[GFN1-xTB (tight binding)] 3C-SiC (space group F-43m), +1.5% biaxial strain in the (110) plane: effective mass of electrons = 0.44 m₀; vs experiment: unstrained SiC (zincblende, F-43m): electron mass = 0.31 m_e
[PBEsol] Ga2AlAs3 (space group I-4m2): effective mass of electrons = 0.05 m₀
[GLLB-SC] Li3Sb (space group Fm-3m): effective mass of electrons = 0.36 m₀
[rSCAN] cubic ZnSe: effective mass of electrons = 0.13 m₀; vs experiment: electron mass = 0.14 m_e (zincblende)
[r2SCAN] zinc-blende AlAs (space group F-43m), 6 GPa: effective mass of electrons = 0.30 m₀; vs experiment: AlAs (F-43m) at ambient pressure: electron mass = 0.71 m_e (low temperature)
[PBEsol] ordered Sc0.5In0.5N (space group P4/mmm), m/n superlattice, m = 1, n = 1: effective mass of electrons = 0.11 m₀
[GLLB-SC] B1 CaO, uniaxially strained by -1.6% along [111]: effective mass of electrons = 0.63 m₀; vs experiment: unstrained CaO (phase not stated): electron mass = 0.5 m_e (700 K, Hall mobility)
[RPBE] YPS4 (space group I-4), on the lattice of InPS4: effective mass of electrons = 5.48 m₀
[GLLB-SC] ordered Ga0.75Al0.25P (space group P-43m): effective mass of electrons = 0.34 m₀
[r2SCAN] ordered Mg0.5Zn0.5O (space group P3m1), uniaxially strained by +1.5% along [0001]: effective mass of electrons = 0.28 m₀
[PBEsol] vacancy-ordered double perovskite Cs2SnCl6 (space group Fm-3m), (001) plane strained biaxially by -0.5%: effective mass of electrons = 0.54 m₀
[SCAN] α-KHF2 (space group I4/mcm): effective mass of electrons = 0.57 m₀
[rSCAN] NaBiSe2 (space group R-3m): effective mass of electrons = 0.20 m₀
[PBE+D3(BJ)] ordered K0.25Li0.75I (space group Pm-3m): effective mass of electrons = 0.31 m₀
[GLLB-SC] half-Heusler TiCoSb (space group F-43m), (001) plane strained biaxially by -1.2% (remark: doubtful): effective mass of electrons = 1.61 m₀
[PBEsol] NaNGeO (space group R3m): effective mass of electrons = 0.29 m₀